Simulation summary

* H at the Σ17 (410)[001] symmetric tilt grain boundary in fcc Cu, interstitial, 3.79 solute atoms/nm²: r2SCAN smallest distance between an hydrogen atom and any copper atom 1.74 angstrom, q_Bader(H solute) -0.29 e, additional expansion perpendicular to the boundary plane vs. the clean boundary 0.10 angstrom